Calculations on the band of the Si-O stretch of OH bonded to Hf and Si (one mode per cell) at the reacting site after the step O-HfCl3* + H → O-HfCl2* + HCl (earlier: HfCl4 binds at O-H and loses Cl as HCl) on hydroxylated α-cristobalite SiO2(101) (single silanols, 4.9 OH/nm²) (cell area 1.6 nm²) with r2SCAN+rVV10 (remark: the product may have lower forms) yield a ⟨d⟩ of the stretching bonds of 1.677 Å and an axial component of the bond's Cartesian interatomic force constant of 18.3 eV/Å².